crystal  symmetry  functional  volume [Å³/atom]
CuAu-type BiLi  -  PBE  24
ordered Na₀.₅Li₀.₅TaO₃  R3  PBEsol  11